formula, space group, system, method, remark, result
fergusonite LuNbO4, C2/c, -1% biaxial strain in the (001) plane, HSE06, -, computed band gap Eg 5.22 eV
monoclinic Be₂Ge₂P₃As, No. 5, -, DD-r2SCANH, -, computed band gap Eg 1.49 eV
tetragonal Al₃P₂As, No. 119, -, SCAN, -, hole effective mass (harmonic mean over directions) 0.328 m₀
rhombohedral InCu₂TlCl₆, No. 148, -, SCAN, doubtful, hole effective mass (harmonic mean over directions) 5.581 m₀